DFT results

Task: estimate the r²SCAN result for hexagonal Eu2H6Os in P6_3mc, hexagonal.
Answer: formation enthalpy -0.63 eV atom⁻¹

Q: What does r²SCAN give for rhombohedral Li7N5Zr2 in R3m, rhombohedral?
A: The formation enthalpy is -0.98 eV atom⁻¹.

Q: What does r²SCAN give for tetragonal europium(III) vanadate in I4_1/amd, tetragonal (remark: the magnetic order is undecided)?
A: The largest local moment is 5.93 μB, the μ_0M is 0.84 T and the ferromagnetic stabilization energy relative to the lowest competing magnetic order is 0.0 meV per magnetic atom.

Task: estimate the r²SCAN result for orthorhombic Cs3Pb4Tl in Pmmn, orthorhombic.
Answer: ρ 5.93 g/cm³, ΔE vs. competing phases 12 meV/atom and atomisation energy per atom 2.24 eV atom⁻¹

Task: estimate the r2SCAN+rVV10 result for monoclinic Cl7Mn2Mo in C2, monoclinic.
Answer: largest local moment 4.41 μB, μ_0M 0.35 T and ferromagnetic stabilization energy relative to the lowest competing magnetic order -31 meV per magnetic atom

Q: What does r²SCAN give for CsVN2 in Cmce?
A: The K_0 is 29 GPa.

Task: estimate the r²SCAN result for hexagonal LiMo4S8 in P-6m2, hexagonal.
Answer: theoretical VBM–CBM gap 0.00 eV

Q: What does r2SCAN+U give for Fe2TiO6 in P312?
A: The ρ is 4.75 g/cm³ and the ΔE vs. competing phases is 177 meV/atom.

Task: estimate the r²SCAN result for orthorhombic AuBF4 in Cmcm, orthorhombic.
Answer: ρ 5.17 g/cm³, ΔE vs. competing phases 63 meV/atom and atomisation energy per atom 4.38 eV atom⁻¹

Task: estimate the r²SCAN result for orthorhombic zirconium ruthenium phosphide in Pnma, orthorhombic.
Answer: formation enthalpy -1.22 eV atom⁻¹

Q: What does r²SCAN give for trigonal Cd2Y in P-3m1, trigonal?
A: The formation enthalpy is -0.33 eV atom⁻¹.

Q: What does r²SCAN give for orthorhombic As4CaFe4Sr in Cmmm, orthorhombic?
A: The K_0 is 62 GPa.